Computed values

At the DD-PBE0 on HSE06 geometries level, the indium-lithium pair (InGa–LiGa) in wurtzite GaN (charge 0, spin 1, about C1 symmetry, nucleus: Li with 4 N at 1.91 to 2.26 Å, part of the defect, 2.26 Å from the atom with the most spin) shows a contact hyperfine coupling to the lithium-7 nucleus of -7.89 MHz, a ⁷Li dipolar hyperfine coupling T (A∥ = a_iso + 2T) of -1.35 MHz, an e²qQ/h for ⁷Li of 0.37 MHz and a Voronoi spin population of the atom of 0.053 electrons.
At the PBEsol on HSE06 geometries level, the aluminum-lithium pair (AlGa–LiGa) in monoclinic Ga₂O₃ (charge -1, spin 1/2, on the Ga site with 4 O at a mean 1.84 Å and the Ga site with 6 O at a mean 2.00 Å, about C1 symmetry, nucleus: Li with 4 O at 1.83 to 2.05 Å, part of the defect, 2.05 Å from the atom with the most spin) shows a contact hyperfine coupling to the lithium-7 nucleus of -2.87 MHz, a ⁷Li dipolar hyperfine coupling T (A∥ = a_iso + 2T) of 1.65 MHz, an e²qQ/h for ⁷Li of -0.11 MHz and a Voronoi spin population of the atom of -0.003 electrons.